Within optB86b-vdW, a neutral W-on-Co antisite defect (next to 8 Co, 2 Nb, 1 Ta and 1 W) in orthorhombic TaNbWCo9 (space group Amm2) (24-atom cell, μ_i = μ_i(pure element)) (remark: doubtful: it includes the strain energy of another functional's geometry) is found to have a defect formation energy of 1.53 eV.

Within r2SCAN+rVV10+SOC, a neutral Ti vacancy defect (site 1 of 2) in monoclinic Ti2PdSi2 (space group C2/m) (30-atom cell, μ_i = μ_i(pure element)) (remark: doubtful: it includes the strain energy of another functional's geometry) is found to have a defect formation energy of 2.83 eV.

A neutral Te-on-Zn antisite in CdZn3S3Te (space group R3m) (32-atom cell, from the pure elements) was studied in r2SCAN, where its defect formation energy equals 3.56 eV.

A neutral W vacancy defect (site 2 of 3) in trigonal W3SnS7Se (space group P3m1) (36-atom cell, μ_i = μ_i(pure element)) was studied in rev-vdW-DF2 (remark: doubtful: it includes the strain energy of another functional's geometry), where its defect formation energy equals 5.32 eV.

A neutral Pb vacancy defect (site 5 of 5) in orthorhombic Pb5CdSe3Te3 (space group Pmm2) (24-atom cell, μ_i = μ_i(pure element)) was studied in LDA (remark: doubtful: it includes the strain energy of another functional's geometry), where its defect formation energy equals 1.94 eV.

Within HSE06, a neutral Se vacancy defect (site 4 of 7) in monoclinic W3MoSSe7 (space group Pm) (24-atom cell, μ_i = μ_i(pure element)) (remark: doubtful: it includes the strain energy of another functional's geometry) is found to have a defect formation energy of 3.28 eV.

Within r2SCAN+SOC, a neutral Cu-on-Au antisite defect (site 2 of 7) in orthorhombic Au14CuGe (space group Amm2) (32-atom cell, μ_i = μ_i(pure element)) (remark: doubtful: it includes the strain energy of another functional's geometry) is found to have a defect formation energy of 0.10 eV.

Within LDA, a neutral Cl interstitial in Cs3MnCl5 (space group I4/mcm) (36-atom cell, from the pure elements) (remark: doubtful: it includes the strain energy of another functional's geometry) is found to have a defect formation energy of -1.13 eV.

A neutral C vacancy (site 2 of 2) in Y3MoC3 (space group Cmcm) (28-atom cell, from the pure elements) was studied in LDA (remark: doubtful: it includes the strain energy of another functional's geometry), where its defect formation energy equals 1.31 eV.

Within r2SCAN+D4+SOC, a neutral In interstitial in CsInBr3 (space group R-3) (30-atom cell, from the pure elements) (remark: doubtful: it includes the strain energy of another functional's geometry) is found to have a defect formation energy of 1.21 eV.

A neutral C interstitial in SrRh6As4 (space group P-6m2) (33-atom cell, from the pure elements) was studied in r2SCAN, where its defect formation energy equals 3.48 eV.

Within vdW-DF3-opt2, a neutral Sr self-interstitial in monoclinic Sr3Pd7Si2 (space group C2/m) (36-atom cell, μ_i = μ_i(pure element)) (remark: doubtful: it includes the strain energy of another functional's geometry) is found to have a defect formation energy of 4.49 eV.

Within r2SCAN, a neutral O vacancy in K2MgC2O6 (space group R-3m) (44-atom cell, from the pure elements) is found to have a defect formation energy of 5.11 eV.

A neutral Hf vacancy defect (site 2 of 3) in orthorhombic Hf3Zr3CN5 (space group Pmm2) (24-atom cell, μ_i = μ_i(pure element)) was studied in HSE06 (remark: doubtful: it includes the strain energy of another functional's geometry), where its defect formation energy equals 4.19 eV.

Within PET-OMAD-S (machine-learned potential), a neutral Sn-on-Ag antisite defect in cubic LaAg4Sn (space group F-43m) (24-atom cell, μ_i = μ_i(pure element)) is found to have a defect formation energy of 0.30 eV.

A neutral Nb-on-Rh antisite defect in cubic Nb6RhAu (space group Pm-3) (32-atom cell, μ_i = μ_i(pure element)) was studied in SevenNet-0 (machine-learned potential), where its defect formation energy equals 0.76 eV.